According to r²SCAN+rVV10, the (110) surface of Rh4Ni (I4/m) (12.5 Å film) has a γ_surf of 3.14 J m⁻².
According to LDA, the AsIrSb (001) surface (P21/c) (8.8 Å thin film) (remark: doubtful: it includes the strain energy of another functional's geometry) has a γ_surf of 1.37 J m⁻².
According to HSE06, the Al12Re (001) surface (Im-3) (3.7 Å thin film) (remark: doubtful: it includes the strain energy of another functional's geometry) has a γ_surf of 1.36 J m⁻².
At the HSE06 level, the CaSe4Y2 (110) surface (Imma) (14.5 Å thin film) shows a γ_surf of 0.39 J m⁻².
According to PBEsol+D3(BJ), the InSTe (001) surface (P21/c) (13.2 Å thin film) (remark: doubtful: it includes the strain energy of another functional's geometry) has a γ_surf of 0.60 J m⁻².
According to PBEsol, the Ag3Cu2 (101) surface (P4/nmm) (5.6 Å thin film) has a γ_surf of 1.30 J m⁻².
At the PBEsol level, the (110) surface of Fe5Ga (C2/m) (10.4 Å film) shows a γ_surf of 2.88 J m⁻².
According to PBEsol, the Cd2Hg2STe3 (010) surface (Cm) (4.5 Å thin film) has a γ_surf of 0.18 J m⁻².
According to HSEsol, the Ag2F5 (110) surface (C2/c) (9.6 Å thin film) (remark: doubtful: it includes the strain energy of another functional's geometry) has a γ_surf of -0.14 J m⁻².
According to r2SCAN, the (001) surface of Zr2AuC (Cmcm) (7.0 Å film) has a γ_surf of 1.72 J m⁻².
According to PBEsol, the InLa4Te3 (100) surface (I4/mmm) (12.8 Å thin film) has a γ_surf of 0.55 J m⁻².
At the HISS level, the AgAu2 (100) surface (Pnma) (11.6 Å thin film) (remark: doubtful: it includes the strain energy of another functional's geometry) shows a γ_surf of 1.07 J m⁻².